First-principles data

Compound	System	Functional	Remark	Result
single gas-phase pair of neutral S and Hg atoms	zero of energy at infinitely separated atoms, lowest electronic state obtained	scalar-relativistic PBE0	not checked against measurements	interaction energy (1.3 Å apart) 36.77 eV; interaction energy (1.4 Å apart) 23.37 eV; interaction energy (1.5 Å apart) 14.51 eV; interaction energy (1.6 Å apart) 8.670 eV; interaction energy (1.8 Å apart) 2.458 eV; interaction energy (2 Å apart) 0.141 eV
c-BN	P_i center, [defect] = 1×10²⁰ cm⁻³, q = +1, ignoring scattering from mobile carriers	HSE06 (partly with r2SCAN force constants) + T-matrix and Boltzmann transport	the same calculation in r2SCAN missed its lab check on dopants that give free carriers; the defect's scattering is probably a little low	mean phonon-defect scattering rate from the force-constant change alone (3 THz) 4.7 ns⁻¹; mean phonon-defect scattering rate from the force-constant change alone (4 THz) 25 ns⁻¹; mean phonon-defect scattering rate from the force-constant change alone (6 THz) 390 ns⁻¹; mean phonon-defect scattering rate from the force-constant change alone (8 THz) 150 ns⁻¹; mean phonon-defect scattering rate from the force-constant change alone (12 THz) 110 ns⁻¹; mean phonon-defect scattering rate from the force-constant change alone (16 THz) 170 ns⁻¹
gas-phase ion-pair formation e⁻ + Co(NMe2)2 → Co(NMe2)⁺ + NMe2⁻ + e⁻	-	r2SCAN-D4//ωB97X-D3(BJ)	not checked against measurements	thermochemical threshold energy at 0 K 9.15 eV
W(110) with adsorbed AlCl3	-	detailed balance with unit sticking on optB88-vdW//rev-vdW-DF2	the same calculation in rev-vdW-DF2 missed its lab check on binding energies; some starts fell apart, so it may be short-lived	log10 of the desorption rate constant in s⁻¹ (200 °C) -8.8; log10 of the desorption rate constant in s⁻¹ (300 °C) -4.5; log10 of the desorption rate constant in s⁻¹ (400 °C) -1.5
gas-phase dissociative electron attachment e⁻ + PH2(SMe) → PH(SMe)⁻ + H	-	CCSD(T)//ωB97X-D3(BJ)	not checked against measurements	thermochemical threshold energy at 0 K 1.81 eV
gaseous InHEt	name: ethylhydridoindium	ωB97M-V without VV10//ωB97X-D3(BJ)	not checked against measurements	mean static electronic polarizability 11.4 Å³
N-decorated O vacancy near the interface of amorphous HfO2 on amorphous In3GaZn2O8	0.5 angstroms inside the In3GaZn2O8 (amorphous) from interface 1	TASK	one site in one model; one charge is only metastable; the glass itself may hold the carrier; the same calculation in HSE06 missed its lab check	transition level above valence band of amorphous In3GaZn2O8 (+1/0) -0.02 eV
HfO2:Ga (Pca2₁, 18.8% cation-site substitution, 4.69% of O sites vacant for charge balance)	mechanically free, single Hf26Ga6O61 SQS, monodomain, long axis as 1, polarization as 3, sign of P taken from the fluorite reference	r2SCAN+rVV10	not checked against measurements	elastic constant C11 300 GPa; elastic constant C22 350 GPa; elastic constant C33 339 GPa; elastic constant C23 116 GPa; elastic constant C13 89 GPa; elastic constant C12 126 GPa
FeCl(CO)4⁻ formation by gas-phase elimination of atomic Cl from FeCl2(CO)4⁻	-	ωB97M-V//ωB97X-D3(BJ)	not checked against measurements; far from the other functionals; the double hybrid and the other functionals disagree	dissociation energy at 0 K 2.52 eV
undercoordinated Si atom with three O neighbours near the interface in model 3 of SiO2 on Si(001)	3.6 Å into the amorphous SiO2 from interface 2, total charge 0, reaction: Si• + NH3 → Si-NH2 + H	r²SCAN	one path at one site in one model; the bonds that change differ from those named; the products have a lower arrangement; not checked against measurements	reverse barrier 0.27 eV
ruthenium interstitial in amorphous Zr2Al2O7	q = 0, mean over supercells	r²SCAN	a learned potential made the glass	Bader charge of Ru (at the transition state of migration) 0.14 e; net spin moment (at the transition state of migration) 0 μB; distance from Ru to its nearest atom (at the transition state of migration) 2.06 Å; strain energy of the glass (at the transition state of migration) 1.88 eV
substitutional hafnium (Hf_Ga) with additional hydrogen near the a-Al2O3/a-InGaZnO4 heterointerface	3.8 angstroms inside the InGaZnO4 (amorphous) from interface 1	HISS	one site in one model; includes a wider rearrangement of the stack; not checked against measurements	binding energy (positive if bound) relative to a free H atom (Fermi level at the VBM of amorphous InGaZnO4) 6.41 eV; binding energy (positive if bound) relative to a free H atom (Fermi level at mid-gap of amorphous InGaZnO4) 4.64 eV; binding energy (positive if bound) relative to a free H atom (Fermi level at the CBM of amorphous InGaZnO4) 2.86 eV
single gas-phase pair of neutral He and Cu atoms	zero of energy at infinitely separated atoms, lowest electronic state obtained	scalar-relativistic ωB97M-V	not checked against measurements	interaction energy (0.05 Å apart) 11416.4 eV; interaction energy (0.07 Å apart) 7174.8 eV; interaction energy (0.1 Å apart) 4216.3 eV; interaction energy (0.125 Å apart) 2954.9 eV; interaction energy (0.15 Å apart) 2168.8 eV; interaction energy (0.2 Å apart) 1258.9 eV
splitting of a free BH2Br molecule into neutral BHBr and H fragments	-	ωB97M-V//ωB97X-D3(BJ)	not checked against measurements	bond dissociation energy at 0 K 4.49 eV
initially bare Si0.5Ge0.5(100), with buckled dimers (p(2×2)), after adsorbing 1.6 Br per nm²	reaction HBr(g) → Br(surface) + 1/2 H2(g), A = 1.23 nm² per surface cell	rev-vdW-DF2//r2SCAN+rVV10	r2SCAN+rVV10 missed its lab check on metals; one random arrangement of the alloy	mean reaction energy (from zero up to this coverage) -1.55 eV
disordered RuO2 on Ru(0001) with an OH density of 3.8 nm⁻² (ruthenium native-oxide model)	reaction [C2H3O2]* + HfCl4 → Cl* + [C2H3O2]HfCl3* at a full inhibitor layer of acetic acid (bound by AcOH + OH* → C2H3O2* + H2O; 3.8 per nm²), less one molecule per cell,, 1.57 nm² surface unit cell, gas-phase pressure of 10 Pa	transition-state theory on r2SCAN+rVV10	not checked against measurements; one patch of a glass that a learned potential made; the product can fall back, so it assumes a further step that takes 1 s; the reference layer relaxed to a lower form; with estimated vibrations	log10 of the net rate per site in s⁻¹, ignoring competing reactions (150 °C) -1.3; log10 of the net rate per site in s⁻¹, ignoring competing reactions (250 °C) -1.1; log10 of the net rate per site in s⁻¹, ignoring competing reactions (350 °C) -1.4
Ge(100) (2×1) dimer surface, one OH and one H per dimer, OH on the same-side atom of successive dimers	reaction O-H* + SiH3(NiPr2) → O-SiH3* + HNiPr2 (first ligand exchange), lateral cell area of 1.28 nm²	r2SCAN+rVV10	-	length of the new Si-O bond in the product 1.64 Å
amorphous phase of In-Ga-Zn-O with 3:1:2 cation stoichiometry	O atom (neighbours Ga at 1.88 Å (which has 3 O), Zn at 1.96 Å (4 O), In at 2.24 Å (5 O), Zn at 2.31 Å (4 O); 2.24 Å from the defect) at an O vacancy (charge 0; the missing O was bonded to 2 In, 1 Ga and 1 Zn; nearest metals Ga at 1.5 Å, In at 1.9 Å, Zn at 2.0 Å, In at 2.6 Å and Ga at 3.0 Å)	LAK on r2SCAN geometries	such values missed their lab check; a learned potential made the glass	quadrupole coupling C_Q of ¹⁷O -2.98 MHz; field-gradient asymmetry η 0.78
clean copper (111) surface	reaction HfCp(NMe2)3 → Hf(C5H5)(NMe2)2* + NMe2* (HfCp(NMe2)3 = (cyclopentadienyl)tris(dimethylamido)hafnium) at a full inhibitor layer of 1,2,4-triazole (bound by triazole → C2H2N3* + ½ H2; 5.4 per nm²), 1.48 nm² surface unit cell, gas-phase pressure of 10 Pa	transition-state theory on r2SCAN+rVV10	not checked against measurements; a lower path may exist; an unconfirmed saddle; the inhibitors move aside, over an unknown barrier; with estimated vibrations	log10 of the prefactor of the reaction from the adsorbed state in s⁻¹ (250 °C) 10.2; log10 of the rate constant of the reaction from the adsorbed state in s⁻¹ (250 °C) -13.9
single gas-phase pair of neutral S and Ar atoms	lowest electronic state found, head-on collision, vs. center-of-mass energy	scalar-relativistic ωB97M-V	not checked against measurements	distance of closest approach (at 1 eV) 2.261 Å; distance of closest approach (at 3 eV) 1.752 Å; distance of closest approach (at 10 eV) 1.465 Å; distance of closest approach (at 30 eV) 1.221 Å; distance of closest approach (at 100 eV) 0.957 Å; distance of closest approach (at 300 eV) 0.685 Å
gaseous IrCp(NH3)⁻	rearranged, anion of: ammine(cyclopentadienyl)iridium	ωB97M-V//ωB97X-D3(BJ)	-	ground-state spin multiplicity 2
third transition state in the aqueous cleavage of the Si-As bond of Si(OH)3-AsH2 (a cluster model of arsenic-doped silicon) by HF	3 further explicit waters, etchant at 1 mol/L, associative path; at this point: 2 H transfers	ωB97M-V/SMD//B3LYP-D4	-	intrinsic atomic orbital charge on the central Si 2.00 e; intrinsic atomic orbital charge on the leaving As -0.58 e
vapor-phase conversion of NbF5 and Al(C2H5)3 into Nb(C2H5)F4 and Al(C2H5)2F by exchange of ligands	-	PW6B95-D3(BJ)//ωB97X-D3(BJ)	not checked against measurements	reaction enthalpy at 298 K -57.5 kJ/mol
rock salt Al0.83Sc0.17N with Gd on 2.08% of the cation sites	stress-free, one quasi-random Al39Sc8GdN48 cell	HSE06 on r2SCAN+rVV10 geometries	not checked against measurements; 4f levels left out	highest filled level relative to the wurtzite phase's (aligned at the anions) 1.37 eV; lowest empty level relative to the wurtzite phase's (aligned at the anions) -0.66 eV